amorphous SiO2 with a methylated surface, used as a model of SiOCH, having 2.8 Si-CH3 and 1.4 OH per square nanometer, reaction imidazole → N2C3H3* + H* (by N-H scission, opening one of the surface's Si-O bonds), 1.45 nm² cell, gas at 10 Pa by transition-state theory on ωB97M-V//r²SCAN+rVV10 (remark: r2SCAN+rVV10 missed its lab check on sticking probabilities; a lower path may exist; one patch of a glass that a learned potential made; the slab may have a lower form; with estimated vibrations) => log10 of the rate constant of the reaction from the adsorbed state in s⁻¹ (250 °C) -12.0
amorphous Si3N4 with 4.3 NH2 and 4.3 NH per nm², reaction ethanedithiol → C2H5S2* + H* (by S-H scission, opening one of the surface's Si-N bonds; ethanedithiol = 1,2-ethanedithiol), 1.16 nm² cell, gas at 10 Pa by transition-state theory on rev-vdW-DF2//r²SCAN+rVV10 (remark: this method missed its lab check on sticking probabilities; a lower path may exist; its edge-sharing tetrahedra may be unusually reactive; one patch of a glass that a learned potential made; the slab has a lower form; with estimated vibrations) => log10 of the rate constant of the reaction from the adsorbed state in s⁻¹ (250 °C) 5.9